{"compound": "orthorhombic At2H4Li5Na", "space_group": "C222", "method": "HISS", "remark": "doubtful: it includes the strain energy of another functional's geometry", "ΔH_mix relative to Na3H2At (I4/mmm) and Li3H2At (I4/mmm) [meV/atom]": 5.926}